DFT results

At the r²SCAN+D4 level, Zr4CN2Cl2 (P-3m1) shows a ΔH_f of -1.78 eV per atom.

According to r²SCAN, TlBaNbO4 (P2_12_12_1) has a ΔH_f of -2.62 eV per atom.

According to r²SCAN, InI (Fm-3m) has a ΔH_f of -0.51 eV per atom. Experimentally, InI (Cmcm) has a formation enthalpy of -116.4 kJ/mol (298 K).

According to r²SCAN, B1 CaO has a ΔH_f of -3.23 eV per atom. Experiment gives CaO (Fm-3m) a formation enthalpy of -634.9 kJ/mol, or -3.29 eV/atom (cubic, 298 K).

At the r²SCAN level, TiFeIrGa (F-43m) shows a ΔH_f of -0.60 eV per atom.

At the r²SCAN level, Fe8Co3Au (P4/nmm) shows a ΔH_f of -0.11 eV per atom.

At the r²SCAN level, Cu2CoAlO4 (P-3m1) shows a ΔH_f of -1.70 eV per atom.

At the HSE level, ZnBeMn2Ga4Mo3O16 (P3m1) shows a ΔH_f of -1.99 eV per atom.

According to GGA-PBEsol, LiAl2C2 (P-3m1) has a ΔH_f of 0.14 eV per atom.

At the r²SCAN level, NaZnSnSb (P2_12_12_1) shows a ΔH_f of -0.25 eV per atom.

According to r²SCAN, Ca3Al2TiSn2O12 (I4_1/acd) has a ΔH_f of -2.95 eV per atom.

At the r²SCAN+U level, SrLaGd2Cu2TaO10 (P-1) shows a ΔH_f of -2.97 eV per atom.

According to r²SCAN, CsTi4Ge2Si2Te4 (C222) has a ΔH_f of -0.75 eV per atom.

According to HSE06+D3, beta-MgCl2 has a ΔH_f of -2.13 eV per atom. In experiments on MgCl2 (R-3m), the formation enthalpy is -641.83 kJ/mol, or -2.2174 eV/atom (298 K).

At the HSE level, Ruddlesden-Popper SrLa2Al2O7 shows a ΔH_f of -3.33 eV per atom.

At the r²SCAN level, Al3SiP2ON7 (Pm) shows a ΔH_f of -1.31 eV per atom.